Simulation summary

crystal & symmetry & case & method & remark & result \\
\hline
Nb3HfO8 & Pmmm & - & GGA-PBEsol & - & DOS within ~0.4 eV of E_F 0.455 states/eV per atom \\
AgIn3Ir2Y3(10-10) slab & P-62m, No. 189 & 19.7 Å thin film & PET-OMat-S (machine-learned potential) & - & surface formation energy 1.07 J/m² \\
purple plague (AuAl2) & Fm-3m & Ag substituting for Al, 1 in 32 & GGA-PBEsol & doubtful & DOS within ~0.4 eV of E_F 0.342 states/eV per atom \\
Mg9SrY2 & R-3m, No. 166 & neutral Y vacancy (V_Y), simulation box of 48 atoms & r2SCAN+SOC & - & DOS within ~0.4 eV of E_F 0.732 states/eV per atom \\
ordered Cs0.25Rb0.75Au & R-3m, No. 166 & - & optPBE-vdW & - & CBM effective mass 0.28 mₑ \\
Sc3RhPd2Ga3 & P-62m & (10-10) surface, 12.6 Å film & GGA-PBEsol & - & DOS within ~0.2 eV of E_F 0.678 states/eV per atom \\
C4Ge2PbSi3Sn2 & P1, No. 1 & - & MS2 & - & DOS within ~0.4 eV of E_F 0.184 states/eV per atom \\
Cu4ZnSn & F-43m & Cd substituting for Sn, 1 in 4 & MS-PBEl & - & DOS within ~0.4 eV of E_F 0.349 states/eV per atom \\
MgTi2C & R3m & P substituting for C, 1 in 7 & SevenNet-l3i5 (machine-learned potential) & - & substitution energy E_sub 0.01 eV \\
FH3Mg8N4 & R-3m, No. 166 & - & GGA-PBEsol & - & volume per atom 11.1 Å3/atom \\
GdOSi & C2/m, No. 12 & neutral Si vacancy (V_Si), simulation box of 24 atoms & GGA-PBEsol & - & average displacement of first-nearest-neighbor atoms away from the defect site -0.141 Å; largest displacement magnitude among host-lattice atoms 0.148 Å \\
Ru3Ni3GeSi2 & P-62m & - & PET-OMat-S (machine-learned potential) & - & elastic constant C44 95.32 GPa; maximum zone-centre phonon frequency ω_max of the modelled cell 411.4 1/cm; polycrystalline Poisson's ratio ν (Hill average) 0.335; isotropic aggregate V_P 6.090 km/s; transverse acoustic velocity v_T in polycrystalline form 3.038 km/s; Debye temperature derived from elastic moduli 437.9 K \\
Nb6CP2 & C2/m & neutral Nb vacancy (15-fold site), 27-atom cell & HSE06 hybrid DFT & - & DOS within ~0.4 eV of E_F 0.336 states/eV per atom \\
K2Se4TlV & I-42m, No. 121 & - & HSE06 hybrid DFT & - & volume per atom 31.3 Å3/atom \\
AsIrZr & P-6m2, No. 187 & - & PET-MAD-S 1.6 (machine-learned potential) & - & G_VRH 64.67 GPa; VRH-averaged elastic modulus E 173.8 GPa; elastic constant C11 305.1 GPa; elastic constant C12 222.4 GPa; elastic constant C13 101.1 GPa; elastic constant C33 256.8 GPa \\
chalcopyrite Sb2SiZn(110) slab & - & 10.7 Å thin film & r2SCAN meta-GGA & - & surface formation energy 0.64 J/m² \\